DFT results

hybrid DFT (HSE06) gives hexagonal titanium niobium nitride (Ti$_2$Nb$_3$N$_5$) [P$\bar{6}$m2] an average DOS within approximately ±0.2 eV of the Fermi level of 0.105 states/eV per atom, a near-E$_F$ spin polarization of -73.86 % and a largest local spin magnetic moment μ$_{spin}$ of 0.625 μ_B.
hybrid DFT (HSE06) gives NiAlGe [F-43m] (at 12 GPa) an average DOS within approximately ±0.2 eV of the Fermi level of 0.256 states/eV per atom and a mean magnitude of the group velocity on the Fermi surface of 11.54 10⁵ m/s.